First-principles data

## conversion of H$_2$O and Ge(GeH$_3$)$_4$ to GeH$_4$ and Ge(OH)(GeH$_3$)$_3$ in an aqueous medium, 1 M undissociated species in pure water, implicit solvent only
ωB97M-V/SMD//B3LYP-D4 results
remark: checked against only a few measurements
Gibbs free energy of reaction at 25 °C: 22.0 kJ mol⁻¹
change in electronic energy on reaction: 44.4 kJ mol⁻¹

## conversion of HBr and InCl$_2$(AsH$_2$)(H$_2$O) to AsH$_3$ and InBrCl$_2$(H$_2$O) in an aqueous medium, 1 M undissociated species in pure water, implicit solvent only
PBE0-D3(BJ)/SMD//B3LYP-D4 results
remark: checked against only a few measurements
Gibbs free energy of reaction at 25 °C: -38.6 kJ mol⁻¹

## conversion of CH$_3$C(O)OOH and SiHF$_2$(OH) to CH$_3$COOH and SiF$_2$(OH)$_2$ in an aqueous medium, 1 M undissociated species in pure water, implicit solvent only
r2SCAN-D4/SMD//B3LYP-D4 results
remark: checked against only a few measurements
Gibbs free energy of reaction at 25 °C: -436.9 kJ mol⁻¹

## conversion of HF and SiH(GeH$_3$)$_2$(SiH$_3$) to SiF(GeH$_3$)$_2$(SiH$_3$) and H$_2$ in an aqueous medium, 1 M undissociated species in pure water, implicit solvent only
ωB97M-V/C-PCM//B3LYP-D4 results
remark: checked against only a few measurements
Gibbs free energy of reaction at 25 °C: -72.4 kJ mol⁻¹